At the r²SCAN+rVV10 level, V<sub>2</sub>Te<sub>2</sub>O<sub>7</sub>F<sub>2</sub> (P-1) shows a total magnetic moment per atom of 0.00 Bohr magnetons per atom.
According to r²SCAN, Sr<sub>2</sub>YN<sub>2</sub>Cl (R-3m) has a total magnetic moment per atom of 0.00 Bohr magnetons per atom.
At the r²SCAN+rVV10 level, AlCrO2(OH)2 (P3m1) shows a total magnetic moment per atom of 0.00 Bohr magnetons per atom.
At the r²SCAN level, BaAuAs (P6<sub>3</sub>/mmc) shows a total magnetic moment per atom of 0.00 Bohr magnetons per atom.
At the HSEsol level, BaZnGe<sub>2</sub>Se<sub>6</sub> (P1) shows a total magnetic moment per atom of 0.00 Bohr magnetons per atom.
At the r²SCAN+D4 level, SbAs<sub>3</sub>O<sub>2</sub>S<sub>3</sub> (P2<sub>1</sub>/m) shows a total magnetic moment per atom of 0.00 Bohr magnetons per atom.
According to r²SCAN, La5S4Cl (I4/m) has a total magnetic moment per atom of 0.00 Bohr magnetons per atom.
According to r²SCAN, SrLaF4 (P4/mmm) has a total magnetic moment per atom of 0.16 Bohr magnetons per atom.